interstitial C near the interface of nitrided SiO2 on the polar faces of 4H-SiC, 0.6 Å into the amorphous SiO2 from interface 2, the C face, (000-1), of 4H-SiC against nitrided SiO2, bonded to 2 C at charge +2, bonded to 1 C + 3 Si at charge -2
functional: TASK
remark: one site in one model; one charge is only metastable; includes a wider rearrangement of the stack; its depth differs with its charge; the same calculation in HSE06 missed its lab check
defect level (-1/-2) above EV of 4H-SiC: 4.12 eV